DFT results

compound, space group, theory, remark, result
K3GdV2O8, P21/m, r²SCAN, -, "electrons per atom (filled shells, V 3d) 3.0; band centre from the valence band top (filled shells, V 3d) -2.82 eV; electrons per atom (filled shells, O 2p) 4.9; band centre from the valence band top (filled shells, O 2p) -1.73 eV"
Au2BaGeTe2Se2, "C2, #5", r2SCAN+rVV10, elastically unstable, elastic constant (C46) -6.0 GPa
In7Pt2Sr, "I4/mmm, #139", r²SCAN, -, mean Bader basin volume (Sr) 19.2 Å³; mean Bader basin volume (Pt) 25.8 Å³; mean Bader basin volume (In) 25.0 Å³
GaRuSc2C, "P4/mmm, #123", r²SCAN, -, states at the Fermi level per eV per atom of its element (Sc 3d) 0.48; states at the Fermi level per eV per atom of its element (Ru 4d) 0.77; states at the Fermi level per eV per atom of its element (Ga 4s) 0.065; states at the Fermi level per eV per atom of its element (Ga 4p) 0.32; states at the Fermi level per eV per atom of its element (C 2p) 0.16
ThCe2O6, "Immm, #71", r²SCAN, -, electron mass (along a) 6.9 m_e; electron mass (along b) 9.6 m_e; electron mass (along c) 18 m_e
Rh3Ni2La, "P6/mmm, #191", r²SCAN, -, interband ε2 (3 eV) 13; interband ε2 (5 eV) 6.6
Ni(CH3O2N2)2·2H2O, "C2/c, #15", r2SCAN+U+rVV10 shifted to the HSE06 gap, -, refractive index at long wavelengths 1.61; electronic permittivity 2.58; refractive index at 589 nm 1.62; birefringence at long wavelengths 0.157; birefringence at 589 nm 0.164; Abbe number 61
Fe5Si, "P-3m1, #164", r²SCAN, -, width of hyperbolic range 0.00 eV; mean interband ε2 from 800 to 2500 nm 35
NASICON-type KSn2P3O12, -, r²SCAN, -, "electrons per atom (filled shells, K 3p) 6.0; band centre from the valence band top (filled shells, K 3p) -10.53 eV; electrons per atom (filled shells, Sn 5s) 0.6; band centre from the valence band top (filled shells, Sn 5s) -8.05 eV; electrons per atom (filled shells, Sn 5p) 0.9; band centre from the valence band top (filled shells, Sn 5p) -5.48 eV"
CsSr2GaO4, Cmcm, HSE, -, theoretical band gap 3.95 eV
Zn2Pd3Ti, "P4/mmm, #123", r²SCAN, -, plasma frequency 4.70 eV; rms Fermi velocity 5.78 ×10⁵ m/s; resistivity times mean free path 14.1 ×10⁻¹⁶ Ω m²; lowest plasma frequency 4.47 eV; highest plasma frequency 5.14 eV; resistivity times mean free path along best axis 13.9 ×10⁻¹⁶ Ω m²
Zn2CoSc3, "P4/mmm, #123", r²SCAN, -, net magnetic moment 0.07 μB/atom
Zn4CoTi5, "P4/mmm, #123", r²SCAN, -, site moments (Co) 1.45 μB
AlAg3Sr3, "C2/m, #12", r²SCAN, -, "electrons per atom (filled shells, Ag 4d) 9.9; band centre from the Fermi level (filled shells, Ag 4d) -5.09 eV; electrons per atom (filled shells, Al 3p) 2.8; band centre from the Fermi level (filled shells, Al 3p) -1.98 eV"
Au6ZnGa2, C2/m, r²SCAN, -, volume 18.8 Å³/atom
Fr2TiAs2, Ibam, r2SCAN+rVV10, -, field gradient Vzz (As) 9.48 ×10²¹ V/m²; field gradient's asymmetry (As) 0.29; quadrupole coupling size (As) 71.3 MHz; highest NQR line (As) 36.1 MHz
Mn2O3F, "Amm2, #38", r2SCAN+U, -, elastic constant (C11) 405 GPa; elastic constant (C12) 128 GPa; elastic constant (C13) 90.5 GPa; elastic constant (C22) 495 GPa; elastic constant (C23) 30.5 GPa; elastic constant (C33) 133 GPa
Co3MnZrSc, "R3m, #160", r²SCAN, -, nearest neighbours (Mn–Co) 2.46 Å; nearest neighbours (Sc–Co) 2.87 Å; nearest neighbours (Zr–Co) 2.88 Å
FeCu2O4, "Imma, #74", r2SCAN+U, -, shear modulus 63.5 GPa; Young's modulus 170 GPa; Poisson ratio 0.34; density 5.73 g/cm³; hydrostatic bulk modulus 170 GPa; universal anisotropy index 0.40
NiGeF6, "P-31c, #163", r2SCAN+U, -, bulk modulus 60 GPa
NpMnO4, "Cmmm, #65", r2SCAN+U, -, states at Fermi level with spin-orbit coupling 0.06 per eV per atom
Zn3Ag2Hf, "P4/mmm, #123", r²SCAN, -, volume 16.2 Å³/atom
Ca2Ni4Ge3Si, P-4m2, r²SCAN, -, width of hyperbolic range 0.00 eV; mean interband ε2 from 800 to 2500 nm 38
La11Ni4Ge6, C2/m, r²SCAN, -, elastic constant (C46) 1.7 GPa
Na4B2O5, C2/c, r²SCAN, -, hole mass (at 19° from a) 6.9 m_e; hole mass (along b) 22 m_e
BaSrIrCu, R3m, r2SCAN+rVV10, -, resistivity times mean free path along worst axis 56.2 ×10⁻¹⁶ Ω m²
Fe4ScAs12, "Im-3, #204", r²SCAN, -, mean Bader charge (Sc) 1.64 e; mean Bader charge (Fe) 0.26 e; mean Bader charge (As) -0.22 e
C23H27N3O3S, "P1, #1", r2SCAN+rVV10, -, mean Bader charge (C) 0.09 e; mean Bader charge (H) 0.10 e; mean Bader charge (O) -1.42 e; mean Bader charge (N) -1.30 e; mean Bader charge (S) 3.41 e
W2NdRbO8, "C2/c, #15", r²SCAN, -, "electrons per atom (filled shells, O 2p) 4.8; band centre from the valence band top (filled shells, O 2p) -1.92 eV"
MnMg2O4, "Cmmm, #65", r2SCAN+U shifted to the HSE06 gap, -, refractive index at long wavelengths 2.02; electronic permittivity 4.07; refractive index at 589 nm 2.09; birefringence at long wavelengths 0.206; birefringence at 589 nm 0.240; Abbe number 19
AlAgCaF6, "P-31c, #163", r²SCAN, -, shear modulus 16.0 GPa; Young's modulus 43.3 GPa; Poisson ratio 0.36; density 3.84 g/cm³; hydrostatic bulk modulus 38.3 GPa; universal anisotropy index 1.7
MgSrBaAsP, "Cmc21, #36", r2SCAN+rVV10, -, "electrons per atom (filled shells, P 3p) 4.9; band centre from the valence band top (filled shells, P 3p) -1.55 eV"